Computed values

We ran r²SCAN+D3(BJ) on a neutral Zn vacancy (site 1 of 4) in Mg2CdZn4O7 [R3m] (42-atom cell) and found that its net spin moment of the cell is 2 μB and its largest spin moment on one atom is 0.413 μB.

We ran DFT (r2SCAN) on zinc at the aluminum position (ZnAl) (3-fold site) in SnAl<sub>5</sub>Sr<sub>3</sub>Ba<sub>2</sub> [P-6m2, no. 187] (1 out of 20) and found that its lattice constant a is 5.916 Å, its lattice constant c is 10.95 Å, its mean distance from the doped site to its 3 nearest neighbours is 2.643 Å and its change in volume per atom is -0.266 %.

We ran HISS on the (110) face of Zn<sub>3</sub>AuIr<sub>2</sub> [P4/mmm, no. 123] (slab thickness = 8.7 Å) (remark: doubtful: it includes the strain energy of another functional's geometry) and found that its surface energy is 1.7 J/m2.

When CoPb<sub>2</sub>TeO<sub>6</sub> [C2/m, no. 12] is calculated with DFT (r2SCAN), the calculated widest gap near the Fermi level is 1.366 eV and the calculated gap between filled and empty levels is 1.366 eV.

We ran DFT (LDA) on VCrIr6 [P-6m2] and found that its density of states within about 0.4 eV of the Fermi level is 0.655 states/eV per atom.

We ran r²SCAN+D4+SOC on a neutral Ga-on-Al antisite in Ga3AlAs2Sb2 [C2] (32-atom cell, from the pure elements) (remark: doubtful: it includes the strain energy of another functional's geometry) and found that its defect formation energy is 0.2 eV.

We ran DFT (r2SCAN) on Li2BiSbTe4 [P2/m] and found that its lattice constant a is 7.538 Å, its lattice constant b is 4.365 Å and its lattice constant c is 7.557 Å.

When a neutral silicon-on-nickel antisite defect (SiNi) in NiRh<sub>4</sub>Si<sub>2</sub> [R-3m, no. 166] (28-atom host supercell, chemical potentials taken from the elemental phases) is calculated with DFT (PBEsol), the defect formation energy is -2.0 eV.

When a sheet of Hf3Ti2S5Se5 [Cm] (2 layers) is calculated with r²SCAN+D3(BJ), the ionization energy is 5.8 eV.

We ran hybrid DFT (HSE06) on SrBaGe [F-43m, no. 216] and found that its volume is 41 Å³/atom.

When Fe substituting for Rh (site 1 of 2) in NbRh [Pmma] (1 in 12) is calculated with DFT (PBEsol), the density of states within about 0.4 eV of the Fermi level is 0.921 states/eV per atom.

We ran HISS on the (101) face of silver tetrabromomercurate [I-42m, no. 121] (slab thickness = 10.7 Å) and found that its calculated band gap is 3.2 eV.

When the (001) face of MoNb<sub>2</sub>Ge<sub>6</sub> [C222, no. 21] (slab thickness = 13.4 Å) is calculated with DFT (LDA) (remark: doubtful: it includes the strain energy of another functional's geometry), the surface energy is 1.9 J/m2.

When the (110) face of ZnCaBa [P4/mmm, no. 123] (slab thickness = 10.9 Å) is calculated with hybrid DFT (HSE06), the density of states within about 0.2 eV of the Fermi level is 0.883 states/eV per atom.

When CuNi<sub>2</sub>Co [P4/mmm, no. 123] is calculated with hybrid DFT (HSE06) (remark: doubtful: the cells may be in different spin or electronic states, so their differences needn't come from the stated change), the net moment is 0.9 μB/atom.

When K<sub>4</sub>Ag<sub>2</sub>SbBi [Amm2, no. 38] is calculated with SevenNet-l3i5 (machine-learned potential), the volume is 36 Å³/atom.

We ran r²SCAN+rVV10 on a sheet of Sn<sub>4</sub>MoS<sub>10</sub> [C2/m, no. 12] (2-layer slab) (remark: doubtful: the cells may differ in a second way, such as a distortion that only some of them made, so their differences needn't come from the stated change) and found that its work function is 6.3 eV.

We ran DFT (PBEsol) on the (001) face of GaBa<sub>4</sub> [I4/m, no. 87] (slab thickness = 12.5 Å) and found that its density of states within about 0.2 eV of the Fermi level is 1.345 states/eV per atom.

When the (010) face of ZnCd<sub>4</sub>Se<sub>2</sub>Te<sub>3</sub> [Imm2, no. 44] (slab thickness = 4.4 Å) is calculated with MACE-MPA-0 (machine-learned potential), the surface energy is 0.2 J/m2.

When the (101) face of Al<sub>4</sub>AuPd [P4/mmm, no. 123] (slab thickness = 3.4 Å) is calculated with DFT (r2SCAN), the surface energy is 1.0 J/m2.

We ran r²SCAN+SOC on HfSc<sub>2</sub>N<sub>3</sub> [P-3m1, no. 164] and found that its density of states within about 0.4 eV of the Fermi level is 0.174 states/eV per atom.

When the (100) face of Ni<sub>2</sub>RhRu [I-4m2, no. 119] (slab thickness = 3.6 Å) is calculated with r²SCAN+rVV10, the surface energy is 3.0 J/m2.

We ran PBEsol+SOC on NpSi<sub>3</sub> [P4/mmm, no. 123] and found that its density of states within about 0.4 eV of the Fermi level is 0.986 states/eV per atom, its largest spin moment on one atom is 1.321 μB and its largest orbital moment on one atom, in size is 1.099 μB.

When GaCo<sub>2</sub>AgF<sub>8</sub> [Cmmm, no. 65] is calculated with DFT (r2SCAN) (remark: not the ground state), the lattice constant a is 6.651 Å, the lattice constant b is 6.847 Å and the lattice constant c is 6.588 Å.

We ran DFT (r2SCAN) on aluminum at the germanium position (AlGe) (site 2 of 2) in Ge<sub>2</sub>Sb<sub>4</sub>S<sub>3</sub>Te<sub>5</sub> [Cm, no. 8] (1 out of 6) (remark: doubtful: it includes the strain energy of another functional's geometry) and found that its substitution energy is -1.0 eV.

We ran DFT (r2SCAN) on zirconium at the hafnium position (ZrHf) in Pt<sub>2</sub>HfScLa [I-4m2, no. 119] (11.1% Zr substitution) and found that its density of states within about 0.4 eV of the Fermi level is 0.824 states/eV per atom.

When Nb<sub>3</sub>TaS<sub>8</sub> [Imm2, no. 44] is calculated with rev-vdW-DF2, the volume is 19 Å³/atom.

When a sheet of SiTe [Cmc21] (2 layers) is calculated with r²SCAN+D3(BJ), the ionization energy is 4.7 eV.

We ran vdW-DF-cx on the (010) surface of LiLa2SbO6 [P21/c] (11.5 Å film) and found that its ionization energy is 5.6 eV.

We ran r²SCAN+SOC on Nb<sub>4</sub>N<sub>5</sub> [I4/m, no. 87] and found that its density of states within about 0.4 eV of the Fermi level is 0.226 states/eV per atom.

When Mg substituting for In (site 1 of 3) in IrIn6 [P4/mmm] (1 in 24) is calculated with r²SCAN+SOC (remark: doubtful: it includes the strain energy of another functional's geometry), the substitution energy is -0.4 eV.

We ran DFT (PBEsol) on the (10-11) face of Ni<sub>7</sub>Mo<sub>6</sub> [R-3m, no. 166] (slab thickness = 4.0 Å) and found that its density of states within about 0.2 eV of the Fermi level is 1.220 states/eV per atom.